Q: What does PBEsol ΔSCF on r2SCAN+rVV10 geometries give for a surface Rh atom (bonded to 9 Rh, and to O of the adsorbate; 0.1 Å above the adsorbate-free surface's top heavy atom; one of 2 alike) beside the adsorbed product of the step MoO2Cl2 → MoO2Cl* + Cl* on clean Rh(111) (surface coverage 1.01 nm⁻²) (remark: its lab check passed, but had no case like this; the product may have lower forms)?
A: The core-level Rh 3d5/2 binding energy (from the Fermi level, calibrated to one measured line) is 307.06 eV and the core-level Rh 3d5/2 binding-energy shift (relative to the substrate's own line) is -0.16 eV.